DFT results

MgPd4Cd3 (I4/mmm); r2SCAN meta-GGA; magnetic moment: 0.00 μ_B/atom
Ba2Cd3O5 (C2/m); r2SCAN meta-GGA; magnetic moment: 0.00 μ_B/atom
Zr2FeAl3 (P63/mmc, hexagonal); r2SCAN meta-GGA; magnetic moment: 0.00 μ_B/atom
AuTi3N2 (P63/mmc); r2SCAN meta-GGA; magnetic moment: 0.00 μ_B/atom
Cu3MnS4 (P-43m, cubic); r2SCAN meta-GGA (remark: the magnetic order is undecided); magnetic moment: 0.00 μ_B/atom
hexagonal LiCdBO3; r2SCAN meta-GGA; magnetic moment: 0.00 μ_B/atom
CaDyCo2Si2 (P4/nmm); r2SCAN meta-GGA (remark: 4f moments left out); magnetic moment: 0.00 μ_B/atom
G-phase Sc6Ni16Si7; r2SCAN meta-GGA (remark: the magnetic order is undecided); magnetic moment: 0.03 μ_B/atom